At the MACE-MPA-0 (machine-learned potential) level, trigonal NaCaLaBr6 [P3] shows a bulk modulus of 31 GPa.